- nitrogen substituting for oxygen in amorphous InGaZnO4, at an O site originally bonded to In at 2.05 Å, In at 2.06 Å, In at 2.12 Å: r2SCAN meta-GGA (remark: a learned potential made the glass; not checked against measurements, and a related check on crystals missed; a single hole may be bound too weakly; one site in one model) acceptor level (-1/0) below Ec 0.35 eV, acceptor level (-1/0) above Ev 0.94 eV